{"compound": "Bi₄Sb₂Te₄S₅", "system": "freestanding sheet", "method": "vdW-DF-C09", "remark": "doubtful: it includes the strain energy of another functional's geometry", "energy of mixing from Bi4Sb2Te9 and Bi4Sb2S9 as such sheets [meV/atom]": 46.54}